Calculations on the O-N pair (O_{As}–N_{As}) in ZB GaAs (charge 0, spin 1/2, about Cs symmetry, nucleus: As with 4 Ga at 2.45 to 2.46 Å, 6.28 Å from the atom with the most spin, mean of 2 alike) with PBEsol on HSE06 geometries (remark: this charge is never the stable one; the isotropic part lacks core polarization; in a test radical the isotropic part was over 25% off the all-electron value) yield an isotropic ⁷⁵As hyperfine coupling a of 40.4 MHz and an axial ⁷⁵As hyperfine coupling b (A∥ = a + 2b) of 5.17 MHz.